Calculated properties

| Crystal | System | Method | Remark | Fermi-level-independent charge state in the band gap of amorphous InGaZn₄O₇ [e] |
|---|---|---|---|---|
| Ti on Zn's site with added H near the interface of amorphous HfO2 on amorphous InGaZn4O7 | 2.0 Å into the amorphous InGaZn4O7 from interface 1 | HSE06 | one site in one model; shallow levels aren't counted | 3 |
| an O vacancy near the interface of amorphous Al2O3 on amorphous InGaZn4O7 | 0.1 Å into the amorphous Al2O3 from interface 1 | r2SCAN | one site in one model; shallow levels aren't counted; a nearby site is lower; a lower state of another sort isn't counted; a lower structure may be missing | 2 |